First-principles data

compound, system, theory, remark, binding energy Eb of the zirconium 3d5/2 level with respect to the vacuum level of the surface without adsorbates (calibrated to one measured line) [eV]
monoclinic ZrO2(-111) hydroxylated to 4.5 bridged OH groups/nm², "surface Zr atom (bonded to 6 O, and to Cl of the adsorbate; 1.6 Å below the adsorbate-free surface's top heavy atom; one of 2 alike) beside intact adsorbed HfCl4, coverage 0.75 per nm²", PBEsol ΔSCF on r2SCAN+rVV10 geometries, "its lab check passed, but had no case like this; its calibration, in a metal, may not carry over; a bond of the surface opens; less sure for a transition metal in a compound", 185.90
amorphous SiO2 with 4.1 OH per nm², "Zr atom (in C12H34N4Zr; bonded to 4 N, and to O of the surface) of reacted Zr(NEtMe)4 (turned into C12H34N4Zr (with H2 from the slab, on O)), coverage 0.69 per nm²", PBEsol ΔSCF on r2SCAN+rVV10 geometries, "its lab check passed, but had no case like this; one small patch, and a learned potential made the glass; the surface is metastable, as it has a lower form; its calibration, in a metal, may not carry over; other products may be lower; less sure for a transition metal in a compound", 186.66
"hydroxylated α-Al2O3(0001), with 15.3 bridging OH per nm²", "Zr atom (in C6H18N3Zr; bonded to 3 N, and to 3 O of the surface) of the adsorbed product of the step O-H* + Zr(NMe2)4 → O-Zr(NMe2)3* + HNMe2, coverage 0.73 per nm²", HSE06 ΔSCF on r2SCAN+rVV10 geometries, "its lab check passed, but had no case like this; its calibration, in a metal, may not carry over; the product may have lower forms; less sure for a transition metal in a compound", 184.56